Simulation summary

We ran r2SCAN+U on Ca3CoO6 in C2 and found that its mean Bader charge (Ca) is 1.59 e, its mean Bader charge (Co) is 1.74 e and its mean Bader charge (O) is -1.08 e.